[rev-vdW-DF2//r2SCAN+rVV10] bare β-Ga2O3(010), ligand transfer O* + MoF6 → O-MoF5* + F*, which hands F to a top Ga atom (originally bonded to 3 O), 1.37 nm² cell (remark: not checked against measurements; the surface is metastable, as it has a lower form): transition-state energy vs. reactants at infinite separation = -1.75 eV, reverse activation energy = 0.30 eV
[r2SCAN on r2SCAN+rVV10 geometries] Si(100)-(2×1), with one OH and one H on each dimer, and every OH on the same side of the row, surface O atom (bonded to Si, and to Mo of the adsorbate; level with the adsorbate-free surface's top heavy atom; one of 2 alike) beside the adsorbed product of the step O-H* + O-MoO2Cl* → (O)2MoO2* + HCl (earlier: MoO2Cl2 binds at O-H and loses Cl as HCl), coverage 0.85 per nm² (remark: the product may have lower forms; less sure, as electrons probably drifted into a level that the hole pulls down): Bader atomic charge q(O) in the core-hole final state, hole charge counted = -0.83 e